Task: estimate the DFT-r2SCAN result for an O atom (bonded to 4 In; 2.99 Å from the defect) at an O vacancy holding one H (charge -1; as H on metal; the missing O was bonded to 2 In and 1 Ga; nearest metals In at 1.6 Å, In at 2.1 Å, Ga at 2.4 Å, Zn at 3.6 Å and In at 3.9 Å) in amorphous In-Ga-Zn oxide (In:Ga:Zn = 10:1:1) (remark: such values missed their lab check; a learned potential made the glass; it may ionize in a larger cell; metals trap two of the electrons, and in HSE06 such forms are almost never as stable as charge +1).
Answer: quadrupole coupling C_Q of ¹⁷O -3.16 MHz and field-gradient asymmetry η 0.38

Q: What does LAK on r2SCAN geometries give for an O atom (bonded to 3 Ga; 3.22 Å from the defect) at an O vacancy (charge 0; the missing O was bonded to 4 Ga; nearest metals Ga at 1.2 Å, Ga at 1.7 Å, Ga at 2.2 Å, Ga at 2.5 Å and Ga at 3.5 Å) in amorphous Ga₂O₃ (remark: such values missed their lab check; a learned potential made the glass; the sign means little, as η is near 1)?
A: The quadrupole coupling C_Q of ¹⁷O is 4.92 MHz.

Q: What does LAK on r2SCAN geometries give for an O atom (bonded to 4 Zn; 2.83 Å from the defect) at an O vacancy holding two H (charge 0; as two H on metals; the missing O was bonded to 2 In and 2 Zn; nearest metals Zn at 1.9 Å, In at 2.4 Å, Zn at 2.6 Å, In at 2.8 Å and Zn at 3.0 Å) in a-InZnO (In:Zn = 1:2) (remark: such values missed their lab check; a learned potential made the glass)?
A: The quadrupole coupling C_Q of ¹⁷O is -3.71 MHz.

Q: What does r2SCAN with semicore states give for an O atom (bonded to 2 In and 1 Zn at 2.00 to 2.20 Å) in amorphous 5:1:3 indium-gallium-zinc oxide (quenched sample no. 6, free of defects) (remark: such values missed their lab check; a learned potential made the glass)?
A: The quadrupole coupling C_Q of ¹⁷O is 3.02 MHz.

Q: What does r2SCAN with semicore states give for an O atom (bonded to 2 In and 2 Zn at 1.96 to 2.20 Å) in a-InZnO (In:Zn = 1:5) (quenched sample no. 4, free of defects) (remark: such values missed their lab check; a learned potential made the glass; the sign means little, as η is near 1)?
A: The quadrupole coupling C_Q of ¹⁷O is -2.65 MHz.

Task: estimate the LAK on r2SCAN geometries result for an O atom (bonded to 1 In and 3 Zn at 1.95 to 2.29 Å) in amorphous 5:1:6 indium-gallium-zinc oxide (quenched sample no. 5, free of defects) (remark: such values missed their lab check; a learned potential made the glass).
Answer: quadrupole coupling C_Q of ¹⁷O 3.54 MHz

Task: estimate the LAK on r2SCAN geometries result for an O atom (bonded to 2 In and 1 Zn; 2.85 Å from the defect) at an O vacancy (charge +2; the missing O was bonded to 4 In; nearest metals In at 2.0 Å, In at 2.5 Å, In at 2.9 Å, In at 3.0 Å and Zn at 3.2 Å) in a-InZnO (In:Zn = 5:1) (remark: such values missed their lab check; a learned potential made the glass; includes a lasting rearrangement of the glass).
Answer: quadrupole coupling C_Q of ¹⁷O 4.54 MHz

Q: What does HSE06 on r2SCAN geometries give for an O atom (bonded to 3 Ga; 3.18 Å from the defect) at interstitial H (charge -1; as H on metal; nearest metals Ga at 1.5 Å, Ga at 2.5 Å, Ga at 3.0 Å, Ga at 3.1 Å and Ga at 3.3 Å) in a-InGaO (In:Ga = 1:2) (remark: such values missed their lab check; a learned potential made the glass; usually not the lowest form at this charge)?
A: The quadrupole coupling C_Q of ¹⁷O is 5.78 MHz.

Task: estimate the LAK on r2SCAN geometries result for an O atom (bonded to 2 In and 1 Ga; 3.77 Å from the defect) at an O vacancy holding two H (charge 0; as two H on metals; the missing O was bonded to 3 In and 1 Ga; nearest metals Ga at 2.1 Å, In at 2.2 Å, In at 2.2 Å, In at 2.3 Å and In at 3.6 Å) in amorphous In-Ga oxide (In:Ga = 3:1) (remark: such values missed their lab check; a learned potential made the glass).
Answer: quadrupole coupling C_Q of ¹⁷O 5.81 MHz

Q: What does LAK on r2SCAN geometries give for an O atom (bonded to 1 Ga and 3 Zn at 1.89 to 2.09 Å) in amorphous Ga-Zn oxide (Ga:Zn = 1:2) (defect-free, quenched sample 7) (remark: such values missed their lab check; a learned potential made the glass)?
A: The quadrupole coupling C_Q of ¹⁷O is -1.92 MHz.

Task: estimate the DFT-r2SCAN result for an O atom (bonded to 3 In and 1 Zn; to 3 In and 2 Zn without the defect; 3.38 Å from the defect) at interstitial H (charge -1; as a hydroxyl; nearest metals Zn at 2.5 Å, In at 2.5 Å, In at 2.7 Å, In at 2.8 Å and In at 3.0 Å) in amorphous 4:1:1 indium-gallium-zinc oxide (remark: such values missed their lab check; a learned potential made the glass; metals trap two of the electrons, and in HSE06 such forms are almost never as stable as charge +1; includes a lasting rearrangement of the glass).
Answer: quadrupole coupling C_Q of ¹⁷O 1.99 MHz and field-gradient asymmetry η 0.67

Task: estimate the r2SCAN with semicore states result for an O atom (bonded to 1 In, 1 Ga and 2 Zn at 1.94 to 2.27 Å) in amorphous 2:3:1 indium-gallium-zinc oxide (quenched sample no. 6, free of defects) (remark: such values missed their lab check; a learned potential made the glass; the sign means little, as η is near 1).
Answer: quadrupole coupling C_Q of ¹⁷O -1.69 MHz

Q: What does HSE06 on r2SCAN geometries give for an O atom (bonded to 2 In and 2 Ga; 2.96 Å from the defect) at interstitial H (charge -1; as H on metal; nearest metals In at 1.8 Å, In at 2.2 Å, In at 2.5 Å, Ga at 3.0 Å and Ga at 3.2 Å) in a-InGaO (In:Ga = 1:1) (remark: such values missed their lab check; a learned potential made the glass; usually not the lowest form at this charge)?
A: The quadrupole coupling C_Q of ¹⁷O is 3.00 MHz.

Task: estimate the LAK on r2SCAN geometries result for an O atom (bonded to 2 In and 2 Zn at 1.92 to 2.27 Å) (the higher in coupling of 2 such) in a-InZnO (In:Zn = 1:1) (quenched sample no. 7, free of defects) (remark: such values missed their lab check; a learned potential made the glass).
Answer: quadrupole coupling C_Q of ¹⁷O 1.94 MHz

Q: What does DFT-r2SCAN give for an O atom (bonded to 1 In, 1 Ga and 2 Zn; 3.34 Å from the defect) at an O vacancy (charge +2; the missing O was bonded to 1 Ga and 3 Zn; nearest metals Zn at 2.2 Å, Ga at 2.2 Å, Zn at 2.2 Å, Zn at 2.6 Å and Ga at 3.2 Å) in amorphous 2:1:3 indium-gallium-zinc oxide (remark: such values missed their lab check; a learned potential made the glass; includes a lasting rearrangement of the glass)?
A: The quadrupole coupling C_Q of ¹⁷O is -1.73 MHz and the field-gradient asymmetry η is 0.76.

Q: What does HSE06 on r2SCAN geometries give for an O atom (bonded to 2 Ga and 1 Zn; 2.70 Å from the defect) at interstitial H (charge -1; as a hydroxyl; nearest metals Zn at 2.2 Å, Zn at 2.3 Å, Ga at 2.4 Å, Ga at 2.5 Å and Zn at 2.6 Å) in a-GaZnO (Ga:Zn = 1:1) (remark: such values missed their lab check; a learned potential made the glass; metals trap two of the electrons; includes a lasting rearrangement of the glass; the sign means little, as η is near 1)?
A: The quadrupole coupling C_Q of ¹⁷O is -5.39 MHz.

Q: What does LAK on r2SCAN geometries give for an O atom (bonded to 2 In and 2 Zn; 3.82 Å from the defect) at interstitial H (charge +1; as a hydroxyl; nearest metals Zn at 2.4 Å, Zn at 2.5 Å, Zn at 2.5 Å, In at 2.8 Å and Zn at 2.9 Å) in a-InZnO (In:Zn = 2:1) (remark: such values missed their lab check; a learned potential made the glass)?
A: The quadrupole coupling C_Q of ¹⁷O is 1.19 MHz.

Task: estimate the HSE06 on r2SCAN geometries result for an O atom (bonded to 4 In; 2.70 Å from the defect) at interstitial H (charge -1; as H on metal; nearest metals In at 1.9 Å, In at 2.1 Å, In at 2.9 Å, In at 3.3 Å and In at 3.4 Å) in amorphous In₂O₃ (remark: such values missed their lab check; a learned potential made the glass; usually not the lowest form at this charge).
Answer: quadrupole coupling C_Q of ¹⁷O 1.74 MHz

Task: estimate the LAK on r2SCAN geometries result for an O atom (bonded to 3 Ga; 2.69 Å from the defect) at an O vacancy with one H 3.0 Å away (charge -1; as H on metal; the missing O was bonded to 3 Ga; the metals nearest to the vacant site are Ga at 1.4 Å, Ga at 1.7 Å, Ga at 2.2 Å, Ga at 3.5 Å and Ga at 3.5 Å) in a-InGaO (In:Ga = 1:5) (remark: such values missed their lab check; a learned potential made the glass; metals trap two of the electrons, and in HSE06 such forms are almost never as stable as charge +1; includes a lasting rearrangement of the glass).
Answer: quadrupole coupling C_Q of ¹⁷O 3.63 MHz

Q: What does DFT-r2SCAN give for an O atom (bonded to 3 Ga; 2.73 Å from the defect) at an O vacancy with one H 2.1 Å away (charge -1; as H on metal; the missing O was bonded to 3 Ga; the metals nearest to the vacant site are Ga at 1.5 Å, Ga at 1.6 Å, Ga at 2.1 Å, Ga at 3.2 Å and Zn at 3.3 Å) in a-GaZnO (Ga:Zn = 5:1) (remark: such values missed their lab check; a learned potential made the glass; metals trap two of the electrons; the sign means little, as η is near 1)?
A: The quadrupole coupling C_Q of ¹⁷O is 5.47 MHz and the field-gradient asymmetry η is 0.96.

Task: estimate the HSE06 on r2SCAN geometries result for an O atom (bonded to 4 Zn; 3.00 Å from the defect) at an O vacancy (charge 0; the missing O was bonded to 1 Ga and 2 Zn; nearest metals Ga at 1.5 Å, Zn at 1.5 Å, Zn at 1.8 Å, Ga at 3.1 Å and Zn at 3.2 Å) in a-GaZnO (Ga:Zn = 1:5) (remark: such values missed their lab check; a learned potential made the glass).
Answer: quadrupole coupling C_Q of ¹⁷O -2.06 MHz

Q: What does HSE06 on r2SCAN geometries give for an O atom (bonded to 2 In and 1 Ga; 2.86 Å from the defect) at an O vacancy with one H 2.8 Å away (charge -1; as H on metal; the missing O was bonded to 2 Ga and 2 Zn; the metals nearest to the vacant site are Ga at 1.5 Å, Ga at 1.6 Å, Zn at 2.5 Å, Zn at 2.8 Å and Ga at 3.6 Å) in amorphous InGaZnO4 of low density (5.24 g/cm³) (remark: such values missed their lab check; a learned potential made the glass; metals trap two of the electrons, and in HSE06 such forms are almost never as stable as charge +1)?
A: The quadrupole coupling C_Q of ¹⁷O is 4.81 MHz.

Task: estimate the LAK on r2SCAN geometries result for an O atom (bonded to 1 In and 2 Ga; 3.62 Å from the defect) at interstitial H (charge +1; as a hydroxyl; nearest metals Ga at 2.4 Å, Ga at 2.6 Å, In at 2.6 Å, Zn at 2.8 Å and In at 3.3 Å) in amorphous 1:4:1 indium-gallium-zinc oxide (remark: such values missed their lab check; a learned potential made the glass; includes a lasting rearrangement of the glass).
Answer: quadrupole coupling C_Q of ¹⁷O 4.82 MHz

Task: estimate the LAK on r2SCAN geometries result for an O atom (bonded to 4 Zn; 3.57 Å from the defect) at an O vacancy (charge +2; the missing O was bonded to 1 In and 2 Zn; nearest metals Zn at 2.2 Å, In at 2.2 Å, Zn at 2.2 Å, Zn at 2.5 Å and Zn at 2.8 Å) in a-InZnO (In:Zn = 1:3) (remark: such values missed their lab check; a learned potential made the glass).
Answer: quadrupole coupling C_Q of ¹⁷O 2.22 MHz

Task: estimate the r2SCAN with semicore states result for an O atom (bonded to 2 In and 1 Zn at 1.92 to 2.11 Å) in amorphous In-Ga-Zn oxide (In:Ga:Zn = 3:2:1) (defect-free, quenched sample 3) (remark: such values missed their lab check; a learned potential made the glass).
Answer: quadrupole coupling C_Q of ¹⁷O 3.63 MHz

Task: estimate the DFT-r2SCAN result for an O atom (bonded to 4 In; 2.75 Å from the defect) at interstitial H (charge +1; as a hydroxyl; nearest metals Zn at 2.6 Å, In at 2.7 Å, In at 3.0 Å, In at 3.0 Å and In at 3.0 Å) in amorphous 2:1:1 indium-gallium-zinc oxide (remark: such values missed their lab check; a learned potential made the glass; includes a lasting rearrangement of the glass).
Answer: quadrupole coupling C_Q of ¹⁷O -2.76 MHz and field-gradient asymmetry η 0.89

Task: estimate the HSE06 on r2SCAN geometries result for an O atom (bonded to 2 Ga and 1 Zn; 2.69 Å from the defect) at an O vacancy holding one H (charge +1; as H on metal; the missing O was bonded to 3 Ga; nearest metals Ga at 1.6 Å, Ga at 2.2 Å, Ga at 2.7 Å, Zn at 3.2 Å and Ga at 3.5 Å) in a-GaZnO (Ga:Zn = 2:1) (remark: such values missed their lab check; a learned potential made the glass).
Answer: quadrupole coupling C_Q of ¹⁷O 4.17 MHz

Q: What does LAK on r2SCAN geometries give for an O atom (bonded to 2 In and 1 Zn at 1.92 to 2.14 Å) in amorphous 2:1:2 indium-gallium-zinc oxide (quenched sample no. 6, free of defects) (remark: such values missed their lab check; a learned potential made the glass)?
A: The quadrupole coupling C_Q of ¹⁷O is 4.19 MHz.

Task: estimate the DFT-r2SCAN result for an O atom (bonded to 1 In, 1 Ga and 1 Zn; to 1 In, 2 Ga and 1 Zn without the defect; 3.15 Å from the defect) at an O vacancy with one H 2.1 Å away (charge -1; as H on metal; the missing O was bonded to 1 In, 1 Ga and 1 Zn; the metals nearest to the vacant site are Zn at 1.5 Å, Ga at 1.6 Å, In at 2.4 Å, Ga at 3.1 Å and Zn at 3.3 Å) in amorphous 1:3:2 indium-gallium-zinc oxide (remark: such values missed their lab check; a learned potential made the glass; the structure isn't a minimum in HSE06; metals trap two of the electrons, and in HSE06 such forms are almost never as stable as charge +1).
Answer: quadrupole coupling C_Q of ¹⁷O -3.17 MHz and field-gradient asymmetry η 0.26

Task: estimate the r2SCAN with semicore states result for an O atom (bonded to 1 In, 1 Ga and 1 Zn at 1.85 to 2.04 Å) in amorphous In-Ga-Zn oxide (In:Ga:Zn = 1:2:1) (defect-free, quenched sample 5) (remark: such values missed their lab check; a learned potential made the glass).
Answer: quadrupole coupling C_Q of ¹⁷O 4.55 MHz